Simulation summary

compound & case & theory & remark & ΔE relative to AbC AbC stacking [meV per unit cell] & interlayer spacing d (between the facing atomic planes) [Å] \\
\hline
HfSSe/SnS$_{2}$ heterobilayer (top/bottom) in AbC/CaB stacking, upper layer S-Hf-Se bottom to top & stacking written from the bottom layer up, anion sites capitalized, lattice mismatch fully accommodated by strain & optB86b-vdW & not checked against measurements; sensitive to the choice of valence shells & 78.04 & 3.570 \\